- (Mg, Sn)-codoped w-AlN with Mg on 25% and Sn on 25% of cation sites, unstressed, disorder represented by a single Al₂₄Mg₁₂Sn₁₂N₄₈ quasirandom cell: r2SCAN+rVV10 (remark: not checked against measurements) lattice constant a 3.262 Å, lattice constant c 5.210 Å
- CH₃C adlayer on Al-terminated Al₃Ta(110), simulation cell of 1.4 nm² in the surface plane: rev-vdW-DF2 (remark: the surface itself rearranges; at best metastable in rev-vdW-DF2; lies above a mixture of thinner and denser layers in rev-vdW-DF2) work function (9.3 per nm²) 3.46 eV
- single Mg atom inserted into an amorphous SiCN:H network with 39 at.% H, defect charge 0, energetically preferred site of each cell, arithmetic mean over cells: DD-PBE0 on r2SCAN geometries (remark: not checked against measurements; the glass is a bond-switching model) solution energy (against a free Mg atom) -1.49 eV
- monoclinic indium gallium zinc oxide (InGaZnO₄) (space group P2/m), zinc–silicon defect pair (Zn_Ga–Si_Ga), Ga and Zn ordered in rows, charge +1, spin 1/2, about C1 symmetry, nucleus: Zn with 5 O at 1.95 to 2.17 Å, part of the defect, 2.15 Å from the atom with the most spin: DD-PBE0 on HSE06 geometries (remark: the sign means little, as η is near 1) quadrupole coupling eQVzz/h of ⁶⁷Zn 19.0 MHz
- Si(001)-(2×1) with spectator H adatoms and a single As atom buried directly below the reaction site, reaction Ge2H6(g) → GeH3* + GeH3* (dissociative adsorption) at the two atoms of one dimer (bare Si and bare Si), 2.36 nm² slab cell: HSE06-D3(BJ)//r2SCAN+rVV10 (remark: r2SCAN+rVV10 missed its lab check on barriers; its electronic state is in doubt) reverse barrier 2.08 eV
- a-SiO₂ with an OH site density of 4.1 sites/nm², reaction O-H* + Ru(tmm)(CO)3 → O-Ru(CO)3(tmm·H)* (Ru(tmm)(CO)3 = tricarbonyl(trimethylenemethane)ruthenium) at a full inhibitor layer of butyl(dimethylamino)dimethylsilane (bound by SiMe2(nBu)(NMe2) + H* → SiC6H15* + C2H7N; 2.1 per nm²), less one molecule per cell,, lateral cell area: 1.45 nm²: ωB97M-V//r2SCAN+rVV10 (remark: not checked against measurements; one patch of a glass that a learned potential made; the slab has a lower form) reaction energy (from the separated reactants to the adsorbed products) -0.77 eV
- magnesium oxide (MgO), hydrogen in an interstitial position (Hᵢ), most stable configuration of each charge state: hybrid DFT (HSE06) (remark: not checked against measurements) relaxation volume (charge +1, Fermi level at the valence band top) 4.8 Å³, relaxation volume (charge +1, Fermi level at the conduction band bottom) 15.1 Å³, slope of the formation energy with tensile biaxial strain in the (001) plane (charge +1, Fermi level at the valence band top) -68 meV/%, slope of the formation energy with tensile strain under uniaxial stress along [110] (charge +1, Fermi level at the valence band top, minimum over orientations) -51 meV/%, slope of the formation energy with tensile strain under uniaxial stress along [110] (charge +1, Fermi level at the valence band top, maximum over orientations) -13 meV/%
- Au (space group Fm-3m), slip by 1/6[11-2] on (111), under 2% tensile biaxial strain in the plane: DFT (r2SCAN) slip vector length 1.718 Å